{"formula": "CuP", "sg": "Cmcm, orthorhombic", "xc": "r2SCAN", "CIE L*": 67, "CIE 1976 a* coordinate": -3, "CIELAB b*": -4, "C* (CIELAB color)": 5}
{"formula": "C7H3NO5W", "sg": "P21/c", "xc": "r2SCAN+rVV10", "E_form [eV atom⁻¹]": -0.47}
{"formula": "La4SnBiSe2", "sg": "P2/m, monoclinic", "xc": "r2SCAN+rVV10", "K_0 [GPa]": 60}
{"formula": "C12H14N4NiO6", "sg": "P-1", "xc": "r2SCAN+rVV10", "elastic constant C45 [GPa]": -8.0, "elastic constant C46 [GPa]": -5.8, "elastic constant C56 [GPa]": 8.4}
{"formula": "Zr2Pd9Bi", "sg": "P4/mmm, tetragonal", "xc": "r2SCAN", "n(Zr 4d) per atom summed over filled states": 2.7, "mean energy of the filled zirconium 4d states measured from the Fermi level [eV]": -3.52, "n(Pd 4d) per atom summed over filled states": 9.3, "mean energy of the filled palladium 4d states measured from the Fermi level [eV]": -3.37, "n(Bi 6s) per atom summed over filled states": 1.7, "mean energy of the filled bismuth 6s states measured from the Fermi level [eV]": -11.50}
{"formula": "PbBi4Te7", "sg": "P-3m1, trigonal", "xc": "r2SCAN+rVV10", "energy separation ΔE to the next valence band [eV]": 0.03}
{"formula": "Mg5AgGa6", "sg": "Immm, orthorhombic", "xc": "r2SCAN", "n(Ag 4d) per atom summed over filled states": 9.8, "mean energy of the filled silver 4d states measured from the Fermi level [eV]": -5.44, "n(Ga 4s) per atom summed over filled states": 1.4, "mean energy of the filled gallium 4s states measured from the Fermi level [eV]": -6.04, "n(Ga 4p) per atom summed over filled states": 2.7, "mean energy of the filled gallium 4p states measured from the Fermi level [eV]": -3.25}
{"formula": "NaCu2Te2", "sg": "P-3m1, trigonal", "xc": "r2SCAN", "Cu–Te nearest-neighbor distance [Å]": 2.58, "Na–Te nearest-neighbor distance [Å]": 3.21}
{"formula": "CaY4Pt5", "sg": "P4/mmm, tetragonal", "xc": "r2SCAN", "E_form [eV atom⁻¹]": -1.23}
{"formula": "Ni3Cu", "sg": "I4/mmm, tetragonal", "xc": "r2SCAN", "400–700 nm absorption cross section per volume of a sphere in water in the small-particle limit [μm²/μm³]": 17, "700–1350 nm absorption cross section per volume of a sphere in water in the small-particle limit [μm²/μm³]": 3.5}
{"formula": "ScPt5As", "sg": "P4/mmm, tetragonal", "xc": "r2SCAN", "modulus of rigidity [GPa]": 75.3, "E-modulus [GPa]": 201, "Poisson's ratio ν": 0.34, "D_calc [g/cm3]": 16, "bulk modulus of elasticity [GPa]": 207, "universal anisotropy index A^U": 0.22}
{"formula": "Tl3ScSb2S6", "sg": "C2/m, monoclinic", "xc": "r2SCAN+rVV10", "Sc–S nearest-neighbor distance [Å]": 2.61, "Sb–S nearest-neighbor distance [Å]": 2.73, "Tl–S nearest-neighbor distance [Å]": 3.14}
{"formula": "HfZr2IrAg2Al3", "sg": "Amm2, orthorhombic", "xc": "r2SCAN", "density of states at the Fermi level [per eV per atom]": 0.64}
{"formula": "HfCuIn2", "sg": "P4/mmm", "xc": "r2SCAN", "V/N [Å³ per atom]": 19.0}
{"formula": "Ca2FePdO6", "sg": "C2/m, monoclinic", "xc": "HSE06", "largest sphere-integrated Fe moment magnitude [μB]": 3.53}
{"formula": "KLaMnWO6", "sg": "P21, monoclinic", "xc": "r2SCAN+U", "mean Bader basin volume V_Bader of K [Å³]": 16.7, "mean Bader basin volume V_Bader of La [Å³]": 17.6, "mean Bader basin volume V_Bader of Mn [Å³]": 9.7, "mean Bader basin volume V_Bader of W [Å³]": 8.5, "mean Bader basin volume V_Bader of O [Å³]": 13.0}
{"formula": "Mn3Rh", "sg": "Immm", "xc": "r2SCAN", "interband ε_2 averaged over 800–2500 nm": 23}
{"formula": "La4Ni2Zn3", "sg": "P2/m, monoclinic", "xc": "r2SCAN", "mean net atomic charge of La from Bader analysis [e]": 1.15, "mean net atomic charge of Ni from Bader analysis [e]": -0.98, "mean net atomic charge of Zn from Bader analysis [e]": -0.88}
{"formula": "La2Cu(SeO3)4", "sg": "P21/c", "xc": "r2SCAN+U", "E_form [eV atom⁻¹]": -1.83}
{"formula": "ordered Rb1.5K0.5F3", "sg": "C2/m, monoclinic", "xc": "r2SCAN", "E_form [eV atom⁻¹]": -2.31}
{"formula": "Ta3W2Ir", "sg": "P4/mmm", "xc": "r2SCAN", "ρλ along the worst axis [×10⁻¹⁶ Ω m²]": 12.9}
{"formula": "Ru2GeP", "sg": "P21/c, monoclinic", "xc": "r2SCAN", "n(Ru 4d) per atom summed over filled states": 7.4, "mean energy of the filled ruthenium 4d states measured from the Fermi level [eV]": -2.78, "n(Ge 4s) per atom summed over filled states": 1.3, "mean energy of the filled germanium 4s states measured from the Fermi level [eV]": -9.11, "n(Ge 4p) per atom summed over filled states": 2.6, "mean energy of the filled germanium 4p states measured from the Fermi level [eV]": -3.86}
{"formula": "RbK2SeF", "sg": "P4/mmm, tetragonal", "xc": "r2SCAN+rVV10", "energy separation ΔE to the next valence band [eV]": 0.00}
{"formula": "RbPbVO4", "sg": "P21/m, monoclinic", "xc": "HSE06", "calculated minimum direct band gap [eV]": 4.90, "calculated E_g (with SOC) [eV]": 4.54, "calculated E_g^dir (with SOC) [eV]": 4.65}